Calculated properties

Mg7Mn5V4O16 in R3m by r2SCAN+U → theoretical band gap 1.65 eV
zinc-blende BAs by HSE06 → theoretical band gap 1.83 eV; vs measured: band gap = 1.82 eV (zincblende)
BaCa4Te5 in I4/mmm by HSE06 → theoretical band gap 2.12 eV
GeTc2O6 in C2/m by HSE06 → theoretical band gap 2.90 eV
LiGa2SbSe2 in I-4m2 by HSE06 → theoretical band gap 0.91 eV
ReSi18N30H11 in P1, start: r²SCAN by GW (G₀W₀@r2SCAN) → theoretical band gap 2.66 eV
LiMg2BiTe in R3m by HSE06 → theoretical band gap 1.55 eV
SrCaMoTe4 in P2/m by r2SCAN+rVV10 → theoretical band gap 0.65 eV
SrSnO in P4/nmm by r2SCAN → theoretical band gap 0.00 eV
Cs2SrFe12O20 in Fm-3 by r2SCAN+U → theoretical band gap 2.84 eV
KBiTc2O6 in Pmn21 by HSE06 → theoretical band gap 2.35 eV
CrMn2SiC in Cmcm by PBEsol → theoretical band gap 0.00 eV